First-principles data

Formula	Symmetry	Method	Computed min. direct gap [eV]
Li$_2$GaAlO$_4$	No. 160	hybrid DFT (HSE06)	6.62
LiBiO$_2$	No. 1	DFT (r2SCAN)	2.88